H-covered Si(110) with one H adsorbed on each first-layer Si atom, recoil ejection of SiH from the surface, kick 50° from the outward normal at a random open azimuth to the group SiH as a whole, which has 3 Si-Si bonds to the surface and whose Si lies 1.22 Å below the highest atom, 1.25 nm² cell at 0 K, one trajectory after a recoil of 12.64 eV / r2SCAN molecular dynamics / E$_k$ of SiH normal to the surface (t = 91.21 fs): 0.59 eV / E$_k$ of SiH normal to the surface (t = 120.83 fs): 0.35 eV / E$_k$ of SiH normal to the surface (t = 155.54 fs): 0.29 eV